DFT results

1. InSb, (110)-oriented surface, thickness t = 9.2 Å: WC ionization potential 4.5 eV [observed: ionisation energy = 4.77 eV (single crystal, (110) face, 300 K, p-type, 5e14 cm-3, photoelectric emission)]